Calculated properties

Crystal; Space group; Case; Functional; Remark; Result
Ca-Bi compound CaBi₂; Cmcm; (001) slab, 6.8 Å film; DFT (r2SCAN); -; "mean nearest-neighbour distance 3.236 Å; vertical distance between the film's topmost and bottommost nuclei 4.758 Å; shortest interatomic distance 3.040 Å"
NaCl-type calcium monoselenide; -; (001) slab, 14.9 Å film; DFT-PBE; -; "mean nearest-neighbour distance 2.946 Å; vertical distance between the film's topmost and bottommost nuclei 12.01 Å; shortest interatomic distance 2.898 Å"
indium gallium phosphide (InGa₃P₄); P3m1; (112̄0) slab, 4.0 Å film; DFT-PBE; -; "mean nearest-neighbour distance 2.336 Å; vertical distance between the film's topmost and bottommost nuclei 2.708 Å; shortest interatomic distance 2.305 Å"
calcium subnitride; -; (112̄0)-cut slab, about 9 Å thick, with Sr for the outermost Ca; DFT-PBEsol; -; "mean nearest-neighbour distance 2.313 Å; thickness excluding van der Waals radii 7.439 Å; nearest-neighbor distance between a substituted site and the rest of the film 2.313 Å"
hafnium zirconium tin selenide (HfZr₂SnSe₈); C2/m; 2D sheet, 1 layer; PBE+D3(BJ); -; "mean nearest-neighbour distance 2.668 Å; thickness excluding van der Waals radii 3.564 Å; unit cell dimension a 3.759 Å; unit cell dimension b 13.10 Å"
Hf₂SSe₅Zr; Cm; 2D sheet, 2 layers; r2SCAN+D3(BJ); -; "mean nearest-neighbour distance 2.621 Å; thickness excluding van der Waals radii 9.348 Å; mean interlayer distance 6.181 Å"
Ta-V compound TaV; Cmmm; (100) slab, 6.4 Å film; DFT-PBE; -; "mean nearest-neighbour distance 2.619 Å; vertical distance between the film's topmost and bottommost nuclei 4.698 Å; shortest interatomic distance 2.567 Å"
Al₂NP; P4̄m2; (100) slab, 12.4 Å film; DFT (r2SCAN); -; "mean nearest-neighbour distance 2.039 Å; vertical distance between the film's topmost and bottommost nuclei 11.36 Å; shortest interatomic distance 1.870 Å"
niobium tungsten chromium phosphide (NbW₂CrP₂); P4mm; (110) slab, 6.8 Å film; DFT-PBE; doubtful; "mean nearest-neighbour distance 2.425 Å; vertical distance between the film's topmost and bottommost nuclei 5.553 Å; shortest interatomic distance 2.323 Å"
Fe-Ni compound Fe₃Ni₂; -; (001)-cut slab, about 13 Å thick ({100} on the underlying tetragonal axes), with Co for the outermost Ni; DFT-PBEsol; -; "mean nearest-neighbour distance 2.404 Å; thickness excluding van der Waals radii 11.70 Å; nearest-neighbor distance between a substituted site and the rest of the film 2.370 Å"
β-NaFeO2-type lithium gallium disulfide; -; (100) slab, 13.1 Å film; DFT-PBEsol; -; "mean nearest-neighbour distance 2.278 Å; vertical distance between the film's topmost and bottommost nuclei 11.47 Å; shortest interatomic distance 2.195 Å"
D019 SnTi₃; P6₃/mmc; (0001) slab, 4.8 Å film; DFT-PBE; -; "mean nearest-neighbour distance 2.761 Å; vertical distance between the film's topmost and bottommost nuclei 3.022 Å; shortest interatomic distance 2.682 Å"
zinc germanium dinitride; P3m1; (112̄0) slab, 9.5 Å film; DFT-PBEsol; -; "mean nearest-neighbour distance 1.850 Å; vertical distance between the film's topmost and bottommost nuclei 8.412 Å; shortest interatomic distance 1.738 Å"
PtAu; R-3m; (10-10) surface, 4.9 Å film; DFT-PBEsol; -; "mean nearest-neighbour distance 2.649 Å; vertical distance between the film's topmost and bottommost nuclei 3.305 Å; shortest interatomic distance 2.614 Å"
scandium trichloride; R3̄; 2D sheet, 3 layers; r2SCAN+D3(BJ); -; "mean nearest-neighbour distance 2.490 Å; thickness excluding van der Waals radii 14.64 Å; mean interlayer distance 5.901 Å"
tantalum tungsten silicide (TaW₃Si₈); Cmmm; (010) slab, 11.8 Å film; DFT-PBEsol; -; "mean nearest-neighbour distance 2.552 Å; vertical distance between the film's topmost and bottommost nuclei 10.46 Å; shortest interatomic distance 2.503 Å"
CaF2-type nickel disilicide; -; (111) slab, 18.7 Å film; DFT-PBEsol; -; "mean nearest-neighbour distance 2.316 Å; vertical distance between the film's topmost and bottommost nuclei 16.89 Å; shortest interatomic distance 2.286 Å"
ThCr2Si2-type As₂BaRu₂; -; (101) slab, 3.9 Å film; DFT-PBEsol; -; "mean nearest-neighbour distance 2.592 Å; vertical distance between the film's topmost and bottommost nuclei 2.929 Å; shortest interatomic distance 2.348 Å"
BCu₂GaS₄; I4̄; (100) slab, 10.2 Å film; DFT-PBEsol; -; "mean nearest-neighbour distance 2.023 Å; vertical distance between the film's topmost and bottommost nuclei 10.32 Å; shortest interatomic distance 1.799 Å"
Au-In-Sn compound AuIn₂Sn₂; C2/m; (001) slab, 19.1 Å film; DFT-PBE; -; "mean nearest-neighbour distance 2.975 Å; vertical distance between the film's topmost and bottommost nuclei 17.02 Å; shortest interatomic distance 2.905 Å"
hcp metallic silver; P6₃/mmc; (0001) slab, 16.4 Å film; DFT-PBEsol; -; "mean nearest-neighbour distance 2.862 Å; vertical distance between the film's topmost and bottommost nuclei 14.02 Å; shortest interatomic distance 2.860 Å"
C11b niobium disilicide; I4/mmm; (001) slab, 4.1 Å film; DFT-PBEsol; -; "mean nearest-neighbour distance 2.486 Å; vertical distance between the film's topmost and bottommost nuclei 2.428 Å; shortest interatomic distance 2.428 Å"
B2 CoFe; Pm3̄m; (110) slab, 11.9 Å film; DFT-PBEsol; -; "mean nearest-neighbour distance 2.390 Å; vertical distance between the film's topmost and bottommost nuclei 9.957 Å; shortest interatomic distance 2.324 Å"
WZ indium monophosphide; -; (101̄0) slab, 3.6 Å film; DFT-PBEsol; -; "mean nearest-neighbour distance 2.486 Å; vertical distance between the film's topmost and bottommost nuclei 1.831 Å; shortest interatomic distance 2.486 Å"